DFT results

ZnSiO₃ (space group Pbca, #61) by r2SCANh → net magnetic moment μ 0.0 μB/atom
Sc₅SiSe₅ (space group Cm, #8) by r2SCAN → net magnetic moment μ 0.0 μB/atom
ScSbS₃ (space group P2₁/m, #11) by r2SCAN → net magnetic moment μ 0.0 μB/atom
Y₃SbO₇ (space group Cmcm, #63) by HSE06 → net magnetic moment μ 0.0 μB/atom
Rb2AgRhBr6 (space group P-3m1) by r2SCAN+rVV10 → net magnetic moment μ 0.0 μB/atom
manganese cobalt arsenide (MnCoAs) (space group Pnma, #62) by r2SCAN → net magnetic moment μ 1.0 μB/atom
ordered Mg₀.₅Hg₀.₂₅Cd₀.₂₅Se (space group I-42m, #121) by HSE06 → net magnetic moment μ 0.0 μB/atom
ordered In₀.₅Al₀.₅Sb (space group R3m, #160) by r2SCAN → net magnetic moment μ 0.0 μB/atom
Cu₃Mg₂SbO₆ (space group R-3c, #167) by r2SCAN → net magnetic moment μ 0.0 μB/atom
calcium beryllium telluride (CaBe₂Te₃) (space group Imm2, #44) by HSE06 → net magnetic moment μ 0.0 μB/atom
BaIn2Pb6 (space group Immm) by r2SCAN → net magnetic moment μ 0.0 μB/atom
europium cadmium iodide (EuCd₂I₆) (space group P-31m, #162) by r2SCAN+rVV10 (remark: the magnetic order is undecided) → net magnetic moment μ 0.8 μB/atom